Computed values

monoclinic ZrO2 in P21/c, Nb on Zr's site next to interstitial H, charge +1, spin 1/2, about C1 symmetry, nucleus: O with 1 Nb at 2.15 Å and 3 Zr at 2.17 to 2.28 Å, 2.15 Å from the atom with the most spin by HSE => a_iso(¹⁷O) -0.78 MHz, anisotropic ¹⁷O hyperfine coupling constant b (A∥ = a + 2b) -3.06 MHz, nuclear quadrupole coupling constant of ¹⁷O 1.02 MHz, EFG asymmetry (V_xx − V_yy)/V_zz 0.38, Voronoi spin population of the atom 0.021 electrons, site-projected net spin of p character (PAW sphere) 0.004 electrons
ordered Hf0.5Zr0.5O2 in Pc, monoclinic, tungsten–aluminum defect pair (W_{Hf}–Al_{Zr}), polar orthorhombic phase, Hf and Zr in alternate (001) planes, charge +2, spin 1/2, about C1 symmetry, nucleus: O with 1 W at 1.97 Å and 2 Zr at 2.09 to 2.39 Å, 2.7 Å from the atom with the most spin by r²SCAN on HSE06 geometries (remark: in a test radical the isotropic part was over 25% off the all-electron value) => a_iso(¹⁷O) -10.1 MHz, anisotropic ¹⁷O hyperfine coupling constant b (A∥ = a + 2b) -8.48 MHz
monoclinic Ga2O3, vacancy–sulfur defect pair (V_{Ga}–S_{O}), charge 0, spin 1/2, on the Ga site with 4 O at a mean 1.84 Å and the O site with 3 Ga at a mean 1.87 Å, about C1 symmetry, nucleus: O with 3 Ga at 1.92 to 1.98 Å, 2.4 Å from the atom with the most spin by r²SCAN on HSE06 geometries (remark: a lower, rearranged state exists; in a test radical the isotropic part was over 25% off the all-electron value) => a_iso(¹⁷O) -123 MHz, anisotropic ¹⁷O hyperfine coupling constant b (A∥ = a + 2b) -35.8 MHz
monoclinic HfO2, zirconium–aluminum defect pair (Zr_{Hf}–Al_{Hf}), charge 0, spin 1/2, about C1 symmetry, nucleus: O with 1 Al at 2.12 Å and 2 Hf at 2.29 Å, with the most spin by PBEsol on HSE06 geometries (remark: a lower, rearranged state exists) => a_iso(¹⁷O) -23.7 MHz, anisotropic ¹⁷O hyperfine coupling constant b (A∥ = a + 2b) -87.8 MHz, nuclear quadrupole coupling constant of ¹⁷O -8.77 MHz, Voronoi spin population of the atom 0.606 electrons
α-Al2O3 in R-3c, rhombohedral, silver at an interstitial site, charge 0, spin 1/2, about C3 symmetry, nucleus: O with 4 Al at 1.80 to 2.00 Å, 4.42 Å from the atom with the most spin, mean of 3 alike by DD-PBE0 on HSE06 geometries (remark: this charge is never the stable one) => a_iso(¹⁷O) -7.88 MHz, anisotropic ¹⁷O hyperfine coupling constant b (A∥ = a + 2b) -0.64 MHz, nuclear quadrupole coupling constant of ¹⁷O -2.35 MHz, Voronoi spin population of the atom 0.004 electrons
zircon-type HfSiO4, titanium–phosphorus defect pair (Ti_{Hf}–P_{Si}), charge -1, spin 1, about Cs symmetry, nucleus: O with 1 Si at 1.61 Å, 1 Hf at 2.13 Å and 1 Ti at 2.22 Å, 2.22 Å from the atom with the most spin by DD-PBE0 on HSE06 geometries => a_iso(¹⁷O) 3.31 MHz, anisotropic ¹⁷O hyperfine coupling constant b (A∥ = a + 2b) 0.25 MHz, nuclear quadrupole coupling constant of ¹⁷O -3.01 MHz, Voronoi spin population of the atom 0.031 electrons
anatase TiO2, scandium dopant on a titanium site, charge 0, spin 1/2, about C2v symmetry, nucleus: O with 2 Ti at 2.09 Å and 1 Sc at 2.24 Å, with the most spin by r²SCAN on HSE06 geometries (remark: a lower, rearranged state exists; in a test radical the isotropic part was over 25% off the all-electron value) => a_iso(¹⁷O) -96.6 MHz, anisotropic ¹⁷O hyperfine coupling constant b (A∥ = a + 2b) -121 MHz
tetragonal TiSrO3 in I4/mcm, tetragonal, technetium dopant on a titanium site, charge +1, spin 1, about C1 symmetry, nucleus: O with 1 Tc at 1.89 Å, 1 Ti at 2.09 Å and 2 Sr at 2.70 to 2.72 Å, 1.89 Å from the atom with the most spin, mean of 2 alike by r²SCAN on HSE06 geometries (remark: some of the distortion may be the host's own; in a test radical the isotropic part was over 25% off the all-electron value) => a_iso(¹⁷O) -3.86 MHz, anisotropic ¹⁷O hyperfine coupling constant b (A∥ = a + 2b) -7.48 MHz
alpha-quartz SiO2 in P3_221, trigonal, hafnium–hafnium defect pair (Hf_{Si}–Hf_{Si}), charge -1, spin 1/2, about C1 symmetry, nucleus: O with 2 Hf at 1.93 to 1.97 Å, 1.97 Å from the atom with the most spin by PBEsol on HSE06 geometries => a_iso(¹⁷O) -8.63 MHz, anisotropic ¹⁷O hyperfine coupling constant b (A∥ = a + 2b) -10.1 MHz, Voronoi spin population of the atom 0.086 electrons
cubic Y2O3 in Ia-3, Al on Y's site next to Ge on Y's site, charge 0, spin 1/2, on the Y site with 6 O at a mean 2.28 Å and the Y site with 6 O at a mean 2.28 Å, about C1 symmetry, nucleus: O with 1 Ge at 1.82 Å and 2 Y at 2.25 to 2.32 Å, 1.82 Å from the atom with the most spin by HSE (remark: this charge is never the stable one) => a_iso(¹⁷O) -44.7 MHz, anisotropic ¹⁷O hyperfine coupling constant b (A∥ = a + 2b) -14.7 MHz, nuclear quadrupole coupling constant of ¹⁷O -5.44 MHz, EFG asymmetry (V_xx − V_yy)/V_zz 0.33, Voronoi spin population of the atom 0.088 electrons, N_s↑ − N_s↓ in the atom's PAW sphere 0.006 electrons
MgO, titanium–sodium defect pair (Ti_{Mg}–Na_{Mg}), charge -1, spin 1, about C2v symmetry, nucleus: O with 5 Mg at 2.07 to 2.13 Å and 1 Ti at 2.17 Å, 2.17 Å from the atom with the most spin, mean of 2 alike by DD-PBE0 on HSE06 geometries => a_iso(¹⁷O) 1.17 MHz, anisotropic ¹⁷O hyperfine coupling constant b (A∥ = a + 2b) -1.70 MHz, Voronoi spin population of the atom 0.030 electrons
hexagonal La2O3, nitrogen–hafnium defect pair (N_{O}–Hf_{La}), charge +1, spin 1/2, on the O site with 6 La at a mean 2.73 Å, about C1 symmetry, nucleus: O with 1 Hf at 2.12 Å and 3 La at 2.47 to 2.58 Å, 2.63 Å from the atom with the most spin by PBEsol on HSE06 geometries (remark: this charge is never the stable one) => a_iso(¹⁷O) -18.2 MHz, anisotropic ¹⁷O hyperfine coupling constant b (A∥ = a + 2b) -16.9 MHz, nuclear quadrupole coupling constant of ¹⁷O -1.56 MHz, Voronoi spin population of the atom 0.110 electrons
α-quartz GeO2 in P3121, Hf on Ge's site next to Si on Ge's site, charge +1, spin 1/2, about C1 symmetry, nucleus: O with 1 Ge at 1.74 Å and 1 Hf at 1.91 Å, 3.1 Å from the atom with the most spin by r²SCAN on HSE06 geometries (remark: HSE06, which gave the structure, may spread the hole too far; in a test radical the isotropic part was over 25% off the all-electron value) => a_iso(¹⁷O) -8.89 MHz, anisotropic ¹⁷O hyperfine coupling constant b (A∥ = a + 2b) -11.4 MHz
ZnGaInO4 in P2/m, monoclinic, magnesium–lithium defect pair (Mg_{Zn}–Li_{Zn}), Ga and Zn ordered in rows, charge +1, spin 1, about Cs symmetry, nucleus: O with 1 Li at 1.92 Å and 3 In at 2.14 to 2.15 Å, 2.84 Å from the atom with the most spin by HSE => a_iso(¹⁷O) -5.82 MHz, anisotropic ¹⁷O hyperfine coupling constant b (A∥ = a + 2b) 3.14 MHz, nuclear quadrupole coupling constant of ¹⁷O 2.47 MHz, EFG asymmetry (V_xx − V_yy)/V_zz 0.21, Voronoi spin population of the atom 0.068 electrons, N_s↑ − N_s↓ in the atom's PAW sphere 0.002 electrons
wurtzite ZnO in P63mc, Pb on Zn's site, charge +1, spin 1/2, about C3v symmetry, nucleus: O with 3 Zn at 2.00 to 2.01 Å and 1 Pb at 2.19 Å, 2.19 Å from the atom with the most spin, mean of 4 alike by DD-PBE0 on HSE06 geometries => a_iso(¹⁷O) -85.5 MHz, anisotropic ¹⁷O hyperfine coupling constant b (A∥ = a + 2b) -27.5 MHz, nuclear quadrupole coupling constant of ¹⁷O -2.03 MHz, Voronoi spin population of the atom 0.163 electrons
rutile SnO2 in P42/mnm, Mn on Sn's site, charge +1, spin 2, about C2v symmetry, nucleus: O with 1 Mn at 2.05 Å and 2 Sn at 2.25 Å, 2.05 Å from the atom with the most spin by DD-PBE0 on HSE06 geometries => a_iso(¹⁷O) -13.4 MHz, anisotropic ¹⁷O hyperfine coupling constant b (A∥ = a + 2b) -31.9 MHz, nuclear quadrupole coupling constant of ¹⁷O -12.0 MHz, Voronoi spin population of the atom 0.856 electrons